Calculated properties

When NbFeBa₂O₆ (space group #123) is calculated with LDA (remark: doubtful: it includes the strain energy of another functional's geometry), the formation energy from the elements is -2.86 eV/atom.
When TiHf₂CN₂ (space group #139) is calculated with r2SCAN (remark: doubtful: it includes the strain energy of another functional's geometry), the formation energy from the elements is -1.74 eV/atom.
We ran PET-MAD-S 1.6 (machine-learned potential) on Hf₂Ba₂P₃I₃ (space group #187) and found that its formation energy from the elements is -1.15 eV/atom.
We ran PET-OMat-S (machine-learned potential) on AlZnZr₄C₂ (space group #187) and found that its formation energy from the elements is -0.64 eV/atom.
When WAg (space group Cmmm) is calculated with PBE, the formation energy from the elements is 0.66 eV/atom.
We ran PBE on Ga₇CCl₁₂ (space group #148) and found that its formation energy from the elements is -0.64 eV/atom.
We ran PBE+U on Pb₁₂EuNa₁₀ (space group #217) and found that its formation energy from the elements is -0.19 eV/atom.
We ran PBE on Al₂Pt₃Co (space group #51) and found that its formation energy from the elements is -0.74 eV/atom.
We ran PBE on Cu₄BN₂Cl (space group #123) and found that its formation energy from the elements is 0.19 eV/atom.
When ordered Si₀.₇₅Ge₀.₂₅O₂ (space group #1) is calculated with MACE-MPA-0 (machine-learned potential), the formation energy from the elements is -2.64 eV/atom.
When AlMo₆Ge (space group #200) is calculated with PET-MAD-S 1.6 (machine-learned potential), the formation energy from the elements is -0.21 eV/atom.
When HfGeSi₂O₈ (space group #119) is calculated with PBE, the formation energy from the elements is -2.48 eV/atom.